Computed values

| Compound | Symmetry | Theory | Result |
|---|---|---|---|
| YAu₂Si₂ | I4/mmm, #139 | PBEsol + SOC | ωp (E ∥ a) 4.8 eV; ħω_p,c 4.8 eV |
| Ni2PdSb6 | P-31m | PBEsol + SOC | unscreened plasma energy ħω_pl 3.5 eV; root mean square electron velocity on the Fermi surface 0.52 ×10⁶ m/s; N(EF) for both spins 0.38 per eV per atom; λe-ph 0.25; electron-phonon coupling parameter for transport 0.26; phonon energy ħω where cumulative λtr(ω) reaches λtr/2 13 meV |
| Zr₂GaC | R-3m, #166 | r²SCAN | unscreened plasma energy ħω_pl 4.2 eV; root mean square electron velocity on the Fermi surface 0.62 ×10⁶ m/s; N(EF) for both spins 0.30 per eV per atom; λe-ph 0.36; electron-phonon coupling parameter for transport 0.39; phonon energy ħω where cumulative λtr(ω) reaches λtr/2 18 meV |
| Ni₃Ge₂ | Pmma, #51 | r²SCAN | unscreened plasma energy ħω_pl 4.2 eV; root mean square electron velocity on the Fermi surface 0.41 ×10⁶ m/s; electron–phonon coupling-weighted log-average phonon energy ħω_log 13 meV; α²F(ω)/ω-weighted RMS phonon energy 18 meV; λ⟨ω²⟩ 99 meV²; phonon energy at which the cumulative electron-phonon coupling λ(ω) reaches half its total 14 meV |